First-principles data

Within PBEsol, IrCuAl (No. 156) (at 9 GPa) is found to have a volume of 12.9 Å³/atom. Experimentally, Mg2SiO4 (forsterite, Pnma) has a band gap of 8.4 eV (single crystal). Mg2SiO4 (Pbam) was studied in TPSS, where its calculated band gap equals 4.75 eV. As measured, AlN (P63mc) has a band gap of 6.2 eV (wurtzite, 298 K). Within PBE0, AlN is found to have a calculated band gap of 6.27 eV. RbWO3 (Pm-3m) was studied in PET-OMat-S (machine-learned potential), where its lowest optical phonon at the zone centre (negative if imaginary) equals 149.9 cm⁻¹.